[binary-encounter-Bethe (BEB) theory on Hartree-Fock orbitals with an ωB97M-V threshold] gaseous IF7, name: iodine heptafluoride (remark: not checked against measurements): electron-impact ionization rate coefficient (Maxwellian electrons, kT = 2 eV) = 7e-18 m³/s, electron-impact ionization rate coefficient (Maxwellian electrons, kT = 3 eV) = 1.6e-16 m³/s, electron-impact ionization rate coefficient (Maxwellian electrons, kT = 5 eV) = 2.6e-15 m³/s, electron-impact ionization rate coefficient (Maxwellian electrons, kT = 10 eV) = 2.8e-14 m³/s